Within DFT (PBEsol), Ga2Se3 [P6122] (at 3 GPa) is found to have a change in volume of -7.317 %.
ordered Mg0.6Zn0.4O [R-3m] (external pressure of 2 GPa) was studied in DFT (PBE), where its change in volume equals -1.247 %.
Within DFT (PBE), HfWVC3 [P-3m1] (at 10 GPa) is found to have a change in volume of -3.128 %.
Al2NCl [P3m1] (at 4 GPa) was studied in rVV10, where its change in volume equals -11.44 %.
rhombohedral KNbO3 [R3m] (external pressure of 4 GPa) was studied in DFT (PBEsol), where its change in volume equals -2.620 %.
Within DFT (PBEsol), Sr2RuNbO6 [P4/mmm] (external pressure of 1.5 GPa) is found to have a change in volume of -0.768 %.
Ga3P2As [P3m1] (external pressure of 6 GPa) was studied in DFT (PBEsol), where its change in volume equals -6.304 %.
NaBr2F [P4/mmm] (external pressure of 1 GPa) was studied in DFT-LDA, where its change in volume equals -3.136 %.
Within DFT (r2SCAN), NbTaCSi [R3m] (external pressure of 10 GPa) is found to have a change in volume of -4.406 %.
Within r2SCAN+rVV10, Ga2Al4N3Sb3 [P3m1] (external pressure of 1 GPa) is found to have a change in volume of -1.442 %.
Bi3Sb3Se4S2 [P3m1] (external pressure of 1.5 GPa) was studied in r2SCAN+D3(BJ), where its change in volume equals -3.824 %.
Within DFT (PBEsol), Li2PbSi [P63/mmc] (at 2 GPa) is found to have a change in volume of -5.653 %.
Within DFT (PBEsol), KAg2PS4 [I-42m] (external pressure of 6 GPa) is found to have a change in volume of -11.39 %.
ScNbO4 [P-4m2] (external pressure of 10 GPa) was studied in DFT (PBE), where its change in volume equals -5.279 %.
TiSiO4 [P-3m1] (at 4 GPa) was studied in DFT (r2SCAN), where its change in volume equals -3.171 %.
LiLaRu2O6 [P4/mmm] (at 10 GPa) was studied in DFT (PBE), where its change in volume equals -4.872 %.
YH2F [P4/mmm] (external pressure of 6 GPa) was studied in DFT (PBEsol), where its change in volume equals -10.52 %.
MgSnS2 [P4/nmm] (at 2 GPa) was studied in r2SCAN+rVV10, where its change in volume equals -8.686 %.
Within DFT (PBEsol), GeSi5 [I-4m2] (at 2 GPa) is found to have a change in volume of -2.104 %.
ordered Na0.5Li0.5Cl0.5Br0.5 [R3m] (external pressure of 0.5 GPa) was studied in DFT (PBE), where its change in volume equals -1.924 %.
Within DFT (PBEsol), CuAgCl2 [P-4m2] (external pressure of 1 GPa) is found to have a change in volume of -2.257 %.
Within DFT (PBEsol), HgAlO2 [R-3m] (external pressure of 4 GPa) is found to have a change in volume of -2.780 %.
HfCl3 [P6_3/mcm] (external pressure of 1.5 GPa) was studied in r2SCAN+D3(BJ), where its change in volume equals -7.116 %.
BaCrSb2 [I4/mmm] (at 6 GPa) was studied in DFT (PBE), where its change in volume equals -11.09 %.
Within DFT (PBEsol), Bi [P4/nmm] (external pressure of 0.5 GPa) is found to have a change in volume of -1.048 %.
Pb2HfSnO6 [P4/mmm] (at 20 GPa) was studied in DFT (r2SCAN), where its change in volume equals -8.736 %.
Within DFT-LDA, Co4InTl [P-6m2] (at 2 GPa) is found to have a change in volume of -1.098 %.
Within PBE+D3(BJ), TeI2 [P4_2/mnm] (external pressure of 2 GPa) is found to have a change in volume of -11.91 %.
Within DFT (PBE), In5As2Sb3 [R3m] (at 2 GPa) is found to have a change in volume of -4.373 %.
Cu3Ag3Sn2 [P4mm] (external pressure of 2.5 GPa) was studied in DFT (PBE), where its change in volume equals -2.733 %.
PtCo2Al6 [P4/mmm] (external pressure of 6 GPa) was studied in DFT (PBE), where its change in volume equals -4.363 %.
ScAlO3 [R-3c] (external pressure of 10 GPa) was studied in DFT (PBEsol), where its change in volume equals -4.435 %.